Simulation summary

Crystal	Space group	Case	Functional	Remark	Lowest zone-centre optic mode frequency (negative when imaginary) [cm⁻¹]
WCoAs	#129	-	PET-OMat-S (machine-learned potential)	-	99.62
PbO	-	sheet, +2% uniaxial strain along a shortest lattice vector	rev-vdW-DF2	doubtful: the result may have an error that comes from the set-up or the analysis	-93.56
ordered Hf0.5Zr0.5	#187	-	DFT (r2SCAN)	-	93.15
CaZrO3 (calcium zirconium oxide)	#8	-	MACE-MPA-0 (machine-learned potential)	-	-49.40